Simulation summary

[PBEsol] BInIr₃ in R3̄m: density of states within about 0.2 eV of the Fermi level = 0.620 states/eV per atom
[OFR2] Al₂F₅Pd in P4/mmm, cell parameters taken from PdTl₂F₅: density of states within about 0.2 eV of the Fermi level = 0.066 states/eV per atom